First-principles data

Task: estimate the r²SCAN on r²SCAN+rVV10 geometries result for a surface Cu atom (bonded to 9 Cu, and to N of the adsorbate; 0.2 Å above the adsorbate-free surface's top heavy atom; one of 2 alike) beside intact adsorbed SiMe2(NMe2)2 on clean Cu(111) (coverage 1.14 per nm²).
Answer: ground-state q$_{Bader}$(Cu) 0.12 e and q$_{Bader}$(Cu) with the core hole (hole charge included) 0.61 e

Q: What does DFT-r2SCAN give for an extra Cu atom in amorphous GeSe (charge +1, mean over cells) (remark: a learned potential made the glass)?
A: The atoms-in-molecules charge of Cu in the pre-migration state is 0.33 e, the M$_{tot}$ (initial state of migration) is 0 Bohr magnetons, the NN distance of Cu (initial state, IS, of the migration path) is 2.34 Å and the glass strain energy at the initial minimum of the migration path is 0.50 eV.

Task: estimate the DFT-r2SCAN result for interstitial Cu diffusion in cubic niobium(IV) carbide in Fm-3m, No. 225.
Answer: Bader charge of Cu in the lowest-energy configuration 0.21 e, magnetic moment of the copper atom in the minimum-energy configuration 0.0 Bohr magnetons, defect relaxation volume in the ground state 15.4 Å3, shortest Cu-C distance in the lowest-energy state 1.97 Å and shortest Cu-Nb distance in the lowest-energy state 2.29 Å

Q: What does DFT-r2SCAN give for interstitially incorporated copper at the (10-10)-plane IDB* between inversion domains in hexagonal gallium(III) nitride in P6$_{3}$mc, No. 186 (charge +1)?
A: The net atomic charge of Cu from Bader analysis, lowest-energy site in the fault is 0.45 e, the nearest-neighbor distance of Cu at the most stable fault site is 1.876 Å, the copper Bader net charge away from the fault (bulk-like site) is 0.46 e and the Cu nearest-neighbour distance far from the fault plane is 1.986 Å.

Q: What does DFT-r2SCAN give for an extra copper atom in organosilicate glass (SiCOH) with one methyl group per three Si (charge +1, mean over cells) (remark: the glass is a bond-switching model)?
A: The atoms-in-molecules charge of Cu in the pre-migration state is 0.72 e, the M$_{tot}$ (initial state of migration) is 0 Bohr magnetons, the NN distance of Cu (initial state, IS, of the migration path) is 1.89 Å and the glass strain energy at the initial minimum of the migration path is 0.59 eV.

Q: What does r²SCAN+rVV10 give for one copper atom on an unsupported, defect-free monolayer of 1H-MoS$_{2}$ (where it lands)?
A: The net atomic charge of Cu from Bader analysis is 0.48 e, the site-projected moment of Cu (Hirshfeld scheme) is 0.21 Bohr magnetons, the total magnetization is 1 Bohr magnetons, the d$_{min}$(Cu–S) is 2.22 Å and the d$_{min}$(Cu–Mo) is 2.75 Å.

Task: estimate the DFT-r2SCAN result for Cu substituting for Ru in amorphous Ru$_{72}$B$_{28}$ (mean over sites) (remark: a learned potential made the glass).
Answer: net atomic charge of Cu from Bader analysis 0.15 e, Bader atomic volume of Cu 10.2 Å3, magnetic moment per Cu atom 0.0 Bohr magnetons and shortest Cu–X distance (X = any atom) 2.13 Å

Task: estimate the rev-vdW-DF2 result for one Cu atom on suspended single-layer 1H-NbS$_{2}$ with two vertically aligned S vacancies, one per face (where it lands).
Answer: net atomic charge of Cu from Bader analysis -0.22 e, site-projected moment of Cu (Hirshfeld scheme) 0.00 Bohr magnetons, total magnetization 0 Bohr magnetons and d$_{min}$(Cu–Nb) 2.64 Å